{"formula": "tetragonal InMg2LiTe4", "sg": "I-4", "xc": "r2SCAN+rVV10", "net moment [μB/atom]": 0.0}
{"formula": "tetragonal MgPuO2(OH)4·2H2O", "sg": "I4", "xc": "HSE06", "net moment [μB/atom]": 0.1}
{"formula": "monoclinic PtPb2Br6", "sg": "P21/c", "xc": "r2SCAN+rVV10", "net moment [μB/atom]": 0.0}
{"formula": "CdSiN2", "sg": "I-42d", "xc": "HSEsol", "net moment [μB/atom]": 0.0}
{"formula": "Co3NTe", "sg": "Fd-3m", "xc": "PBEsol", "net moment [μB/atom]": 0.0}
{"formula": "tetragonal BeH2 (beryllium hydride)", "sg": "I-42d", "xc": "PBE", "net moment [μB/atom]": 0.0}
{"formula": "tetragonal HgLi2S2", "sg": "I4/mmm", "xc": "PBEsol", "net moment [μB/atom]": 0.0}
{"formula": "AgSrScSe3", "sg": "Cmcm", "xc": "r2SCAN+rVV10", "net moment [μB/atom]": 0.0}
{"formula": "tetragonal Ru2KSb2", "sg": "I4/mmm", "xc": "r2SCAN+rVV10", "net moment [μB/atom]": 0.0}
{"formula": "RbBiP2S6", "sg": "P21", "xc": "r2SCAN+rVV10", "net moment [μB/atom]": 0.0}
{"formula": "hexagonal U2CP", "sg": "P63/mmc", "xc": "r²SCAN", "net moment [μB/atom]": 0.0}
{"formula": "monoclinic RuMnNa2O4", "sg": "C2/m", "xc": "r2SCAN+U", "remark": "the magnetic order is undecided", "net moment [μB/atom]": 0.4}
{"formula": "Mg2V4H13", "sg": "P2/m", "xc": "PBE", "net moment [μB/atom]": 0.0}
{"formula": "orthorhombic BeLiKCl4", "sg": "Ama2", "xc": "PBE", "net moment [μB/atom]": 0.0}
{"formula": "rhombohedral Sn2KCsO3", "sg": "R-3m", "xc": "PBE", "net moment [μB/atom]": 0.0}
{"formula": "orthorhombic Be2Pt2Y", "sg": "Fddd", "xc": "r²SCAN", "net moment [μB/atom]": 0.0}
{"formula": "hexagonal InRhDy", "sg": "P-62m", "xc": "PBE", "remark": "4f moments left out", "net moment [μB/atom]": 0.0}
{"formula": "tetragonal PtNiFe2N", "sg": "P4/mmm", "xc": "PBE", "net moment [μB/atom]": 1.3}
{"formula": "hexagonal GeSb4Te7", "sg": "P-3m1", "xc": "optB86b-vdW", "net moment [μB/atom]": 0.0}
{"formula": "orthorhombic FeSrO2F", "sg": "Imma", "xc": "r²SCAN", "net moment [μB/atom]": 0.0}
{"formula": "monoclinic AuLiO2", "sg": "C2/m", "xc": "r²SCAN", "net moment [μB/atom]": 0.0}
{"formula": "orthorhombic Al2CoY", "sg": "Cmcm", "xc": "PBE", "net moment [μB/atom]": 0.0}
{"formula": "orthorhombic N4S4O3", "sg": "Fmm2", "xc": "r2SCAN+D4", "net moment [μB/atom]": 0.0}
{"formula": "tetragonal CuMnH2", "sg": "P4/mmm", "xc": "r²SCAN", "net moment [μB/atom]": 0.0}
{"formula": "BiMnTeO6", "sg": "C2", "xc": "r2SCAN+U", "net moment [μB/atom]": 0.4}
{"formula": "LaPt2AlSi", "sg": "I4mm", "xc": "PBE", "net moment [μB/atom]": 0.0}
{"formula": "tetragonal WCdLiF8", "sg": "I-4", "xc": "r2SCAN+U", "net moment [μB/atom]": 0.1}
{"formula": "monoclinic Ti2SrN2Br4", "sg": "P21/m", "xc": "r2SCAN+rVV10", "net moment [μB/atom]": 0.0}
{"formula": "CsYCd3Te5", "sg": "R3m", "xc": "r²SCAN", "net moment [μB/atom]": 0.0}
{"formula": "trigonal CdMg5S6", "sg": "P31m", "xc": "r2SCANh", "net moment [μB/atom]": 0.0}
{"formula": "trigonal PtRe3B5", "sg": "P3m1", "xc": "PBE", "net moment [μB/atom]": 0.0}
{"formula": "trigonal PdNaKC2", "sg": "P3m1", "xc": "r²SCAN", "net moment [μB/atom]": 0.0}